Simulation summary

Within PBEsol, orthorhombic Ni5Pt2Co2Fe3 (No. 25) is found to have a DOS near EF (about ±0.4 eV) of 0.849 states/eV per atom, a degree of spin polarisation around EF of -42.35 % and a maximum site-projected spin moment of 2.924 Bohr magnetons. Zn substituting for Al (next to 4 Al, 2 Nb and 6 Ti) in Ti5NbAl6 (Immm) (1 in 18) was studied in TM, where its DOS near EF (about ±0.4 eV) equals 0.796 states/eV per atom. A neutral Pd vacancy in PdTe (R3m) (30-atom cell) was studied in PBEsol, where its DOS near EF (about ±0.4 eV) equals 0.462 states/eV per atom. Within LDA, NbVAu (Cmmm) is found to have a DOS near EF (about ±0.4 eV) of 0.798 states/eV per atom.